Simulation summary

Task: estimate the r²SCAN result for orthorhombic AuCaSrN in Cmcm.
Answer: enthalpy of formation -0.88 eV atom⁻¹

Task: estimate the r²SCAN result for a (101̄) slab of monoclinic Mo₂S₃ in P2₁/m.
Answer: DFT-r2SCAN adsorption energy of atomic oxygen 0.86 eV, OH adsorption energy (r2SCAN) -0.15 eV and E_ads(O) − E_ads(OH) (r²SCAN) 1.02 eV

Task: estimate the the study of adsorption in HSE06 (starting from r²SCAN's structures) result for the (100) surface of rock-salt HfN in Fm-3m.
Answer: ΔE_ads(CO) at the HSE06 level -1.088 eV

Task: estimate the r²SCAN result for a (0001) slab of trigonal Ga₂Rb₂Sb₂O₇ in P3̄m1.
Answer: surface energy per unit area 0.21 J m-2

Task: estimate the r²SCAN result for a (021) slab of orthorhombic Ti₃Sc₂Si₄ in Pnma.
Answer: vacuum work function 4.01 eV

Task: estimate the r²SCAN+rVV10 result for orthorhombic ordered HgTe₀.₅S₀.₅ in Pna2₁.
Answer: enthalpy of formation -0.17 eV atom⁻¹

Q: What does r²SCANh give for tetragonal Cu₁₆BiP₁₅N₃₂ in I4̄?
A: The theoretical electronic band gap is 1.30 eV.

Q: What does r²SCAN+rVV10 give for monoclinic SiC₆As₂H₁₈Cl₄ in P2₁/c?
A: The mass per unit volume is 1.94 g/cm^3, the decomposition energy ΔE_d (compound minus competing phases) is 63 meV per atom and the cohesive energy is 3.74 eV atom⁻¹.

Task: estimate the r²SCAN result for a (100) slab of double perovskite IrCoLa₂O₆.
Answer: vacuum work function 3.44 eV

Task: estimate the r²SCAN+rVV10 result for NaHfSb2 in R-3m.
Answer: mass per unit volume 6.81 g/cm^3, cohesive energy 3.82 eV atom⁻¹ and electronic DOS g(E_F) 0.324 per eV per atom

Task: estimate the r²SCAN result for orthorhombic Nb₄GaCu₈Y₃Sr₈O₃₂ in Imm2.
Answer: enthalpy of formation -2.53 eV atom⁻¹

Task: estimate the the Bethe-Salpeter equation (on r²SCAN's bands) result for monoclinic LaPSe₄ in P2₁/m.
Answer: BSE binding energy of the lowest singlet exciton 0.264 eV, energy difference ΔE between the first non-dark singlet state and the lowest singlet state 0.000 meV and singlet–triplet exchange splitting of the lowest exciton 73.2 meV